C13H16BNO2 (space group No. 15) by r2SCAN+rVV10 shifted to the HSE06 gap → n_∞ 1.67, high-frequency relative permittivity 2.79, index of refraction at 589 nm 1.71, long-wavelength refractive-index anisotropy 0.318, birefringence at 589 nm 0.366, V-number 25
Li4Ag4Au (space group I4/mmm) by r²SCAN → volume 16.0 Å³ per atom